Calculated properties

La3AlCrS7 (P63) by r2SCAN with independent particles and HSE06's gap -> polarization anisotropy of the absorption onset 0.02 eV, electronic contribution to the relative permittivity at the independent-particle level 6.69, theoretical maximum solar cell efficiency for a film 30 nm thick 9.8 %, α(589 nm) 0.00 per μm
CuO (C2/c), gap: own, wavelength: 589, thickness: 30 by r2SCAN+U with independent particles and r2SCAN+U's gap -> polarization anisotropy of the absorption onset 0.09 eV, α(589 nm) 16.76 per μm, theoretical maximum solar cell efficiency for a film 30 nm thick 13.5 %, electronic contribution to the relative permittivity at the independent-particle level 7.42
La2Ti3O9 (P21/m), gap: own, wavelength: 589, thickness: 500 by r2SCAN with independent particles and r2SCANh's gap -> polarization anisotropy of the absorption onset 0.02 eV, α(589 nm) 0.00 per μm, theoretical maximum solar cell efficiency for a film 500 nm thick 0.3 %, electronic contribution to the relative permittivity at the independent-particle level 5.24, Abbe number 18.3
Fe2CoAs2P4 (P21/c), gap: HSE06, wavelength: 248, thickness: 500 by r2SCAN with independent particles and HSE06's gap -> polarization anisotropy of the absorption onset 0.06 eV, α(248 nm) 168.34 per μm, theoretical maximum solar cell efficiency for a film 500 nm thick 20.9 %, electronic contribution to the relative permittivity at the independent-particle level 17.89